Calculated properties

1. clean (111) surface of iridium, surface Ir atom (bonded to 9 Ir, and to Sn of the adsorbate; 0.1 Å above the adsorbate-free surface's top heavy atom) beside reacted Sn(NMe2)4 (split into C6H18N3Sn (on Ir) and C2H6N (on Ir)), coverage 0.98 per nm²: RPBE ΔSCF on r2SCAN+rVV10 geometries (remark: its lab check passed, but had no case like this; other products may be lower) core-level Ir 4f7/2 binding energy (from the Fermi level, calibrated to one measured line) 60.52 eV, core-level Ir 4f7/2 binding-energy shift (relative to the substrate's own line) -0.29 eV